crystal	symmetry	case	method	remark	result
ScZrRuAg	P4mm	-	HSE06 hybrid DFT	-	density of states within about 0.4 eV of the Fermi level 0.602 states/eV per atom
In2S2Se	-	sheet	HSE06 hybrid DFT	-	ionization potential 7.12 eV
MgCu2SiS4	Pmn21	rhenium-on-copper substitution, 1 in 8	DFT-LDA	-	net spin moment of the cell 2 μB
ordered Cd0.5Hg0.5S	Pna21	(1 0 0)-oriented surface, 3.6 Å film	DFT-LDA	doubtful: it includes the strain energy of another functional's geometry	surface energy 0.41 J/m2
RbKNaCuF6	F-43m	-	LDA+U	-	magnetic moment 0.20 μB/atom
barium tellurate (BaTeO4)	P21/c	(0 0 1)-oriented surface, 6.8 Å film	DFT (PBEsol)	-	electron affinity 2.95 eV
Ti3Se	I-4	-	HSE06 hybrid DFT	-	theoretical band gap 0.00 eV
NiSnSb	R-3m	Bi substituting for Sb, 1 in 8	SOGGA	-	substitution energy 0.25 eV